We ran HSE12s on stannite Ag2ZnSiSe4 ((001)-plane biaxial strain: -1.5%) and found that its calculated minimum direct band gap is 1.675 eV.
We ran LDA on SrCu2PbSb2 (space group P-3m1) (remark: without LO-TO splitting) and found that its top zone-centre optical mode is 203 1/cm.
When Na2PbHfSe4 (space group P2/m) is calculated with PET-OMat-S (machine-learned potential), the lowest optical phonon frequency at Γ (imaginary shown as negative) is 33.42 1/cm.
When ordered Mg0.5Zn0.5O (space group P3m1, No. 156) (-1.5% strain applied along the [11-20] axis) is calculated with r²SCAN, the cell volume per atom is 12 Å3/atom.
When Cd2TaN3 (space group C2/m, No. 12) (+2.4% strain applied along the [100] axis) is calculated with mBJ, the calculated minimum direct band gap is 2.156 eV.
When C3Ge3Si2 (space group R3m, No. 160) is calculated with PET-OMat-S (machine-learned potential), the E_f is 1.0 eV/atom.
We ran r²SCAN+SOC on HfPd2In (space group P4/mmm) (+1.5% uniaxial strain along [100], other dimensions held) and found that its calculated band gap is 0.0 eV. Experimentally, unstrained HfPd2In (Heusler, Fm-3m) has a band gap of 0 eV (a metal, no gap).
When Bi2FeScO6 (space group P4/mmm) is calculated with r²SCAN, the E_f is -1.7 eV/atom.